When the Mg + Pb system (two neutral atoms in free space) (most stable electronic state found within the spin-unrestricted approach) is calculated with scalar-relativistic r2SCAN, the mean-square total spin ⟨S²⟩ at a distance of 1.2 Å is 2.01, the mean-square total spin ⟨S²⟩ at a distance of 1.3 Å is 2.03, the mean-square total spin ⟨S²⟩ at a distance of 1.4 Å is 2.04, the mean-square total spin ⟨S²⟩ at a distance of 1.5 Å is 2.05, the mean-square total spin ⟨S²⟩ at a distance of 1.6 Å is 2.06 and the mean-square total spin ⟨S²⟩ at a distance of 1.8 Å is 2.09.